## w-AlN, substitutional yttrium impurity at the aluminum site complexed with a substitutional magnesium impurity at the aluminum site (Y_{Al}–Mg_{Al}), charge 0, spin 1/2, about Cs symmetry, nucleus: Al with 4 N at 1.87 to 1.90 Å, 4.52 Å from the atom with the most spin, mean of 2 alike
PBEsol on HSE06 geometries results
remark: the isotropic part lacks core polarization
isotropic ²⁷Al hyperfine coupling a: -0.40 MHz
axial ²⁷Al hyperfine coupling b (A∥ = a + 2b): 1.31 MHz

## theta-Al2O3 (C2/m), Mg on Al's site next to interstitial H, charge +1, spin 1/2, on the Al site with 6 O at a mean 1.93 Å, about C1 symmetry, nucleus: Al with 4 O at 1.73 to 1.83 Å, 1.83 Å from the atom with the most spin
PBEsol on HSE06 geometries results
remark: HSE06, which gave the structure, may spread the hole too far; the isotropic part lacks core polarization
isotropic ²⁷Al hyperfine coupling a: -14.1 MHz
axial ²⁷Al hyperfine coupling b (A∥ = a + 2b): 0.64 MHz